DFT results

uncovered Ru(0001) compared with a SiOCH surrogate, methylated amorphous SiO2 carrying 2.8 Si-bound CH3 and 1.4 OH per nm², initial uptake of bis(ethylcyclopentadienyl)ruthenium after the inhibitor 2,2,6,6-tetramethyl-3,5-heptanedione (enol) (100 Pa; a full layer wherever it stays), at 10 Pa precursor; transition-state theory on r2SCAN+rVV10 (no better than guessing on published processes) (remark: this method missed its lab check on sticking probabilities; first steps on ideal surfaces, not a film's selectivity; one patch of a glass that a learned potential made; the slab may have a lower form; this approach missed its lab check on selectivity; uptake on Ru(0001) is rough; uptake on SiOCH may be too high); log10 of the uptake selectivity for Ru(0001) over SiOCH (ratio of rates) at 250 °C: 6.0; log10 of the uptake selectivity for Ru(0001) over SiOCH (ratio of rates) at 350 °C: 4.2
the aqueous equilibrium [In(H2O)6]³⁺ + C6H5O⁻ ⇌ [In(C6H5O)(H2O)5]²⁺ + H2O, ligand, in any protonation state: phenolate; ωB97M-V/SMD//B3LYP-D4 with 12 explicit outer waters plus a DLPNO-CCSD(T) correction found without them (remark: the same calculation in ωB97M-V/SMD missed its lab check; the method's mean absolute error on like measurements is 2.3 log units); log10 of the stability constant at 25 °C: 7.7
bare, unpassivated (10-10) AlN, Ga atom (bonded to 3 C, and to N of the surface) of intact adsorbed GaMe3, adsorbed at an areal density of 1.08/nm²; r2SCAN ΔSCF on r2SCAN+rVV10 geometries (remark: its lab check passed, but had no case like this; partly dissociated, with a bond stretched by over 18%; its calibration, in a metal, may not carry over; at best metastable, as a reacted form is lower); Ga 2p3/2 core-level binding energy (CLBE, from the surface's pre-adsorption vacuum level, aligned to one measured peak): 1121.89 eV
gaseous triethoxoantimony (Sb(OEt)3), O atom (bonded to C and Sb; one of 3 alike), isolated molecule; r2SCAN ΔSCF on r2SCAN+rVV10 geometries (remark: its lab check passed, but lacked some of these elements); O 1s core-electron binding energy (CEBE) relative to vacuum after calibration to a single measured line: 536.96 eV; E_B(O 1s) − E_B(O 1s of O bonded to 2 H in gas-phase H2O): -2.94 eV; O 1s BE shift, initial-state part (reference: O bonded to 2 H in gas-phase H2O): -0.38 eV; final-state contribution to the O 1s core-level shift relative to O bonded to 2 H in gas-phase H2O: -2.56 eV
the reaction MoCl5* → MoCl4* + Cl* on Mo(110) precovered with 10.7 Si per nm², 1.12 nm² cell; harmonic transition-state theory on rev-vdW-DF2 (remark: this method missed its lab check on clean surfaces' barriers; no saddle, as the path falls straight to the products; may be too fast, as any rise to the separated fragments isn't counted); log10 of the reaction probability per gas-surface collision at 300 °C: 0.0
reaction Ru(Cp)* + O* → Ru* + cyclo[CH(O)CHCHCHCH]* on Ru(10-11); optB88-vdW//rev-vdW-DF2 (remark: this method puts whole depositions too far uphill); energy change of the surface reaction, each species adsorbed on its own: 1.12 eV
α-cristobalite SiO2(101) with 4.9 single silanols per nm², etch step (*O)3TiF + HF(g) + H2O(g) → (*O)2TiF2···*OH + H2O(g) (HF adding across the Ti-O back bond, with H2O as the proton's relay; Ti in place of the reacting Si atom), 1.63 nm² cell; rev-vdW-DF2//r2SCAN+rVV10 (remark: not checked against measurements; a better way to the gas may need less); desorption energy of the gas-phase product: 0.80 eV
beta-gallium oxide [No. 12], Cu substituting for Ga (Cu_Ga), 4i site, CN = 6 (O), mean d = 2.00 Å; r2SCAN with HSE06 band edges (remark: a further charge may be stable; this method missed its lab check); highest thermodynamically stable charge state: 0.00 e; q_min (lowest stable charge state): -1 e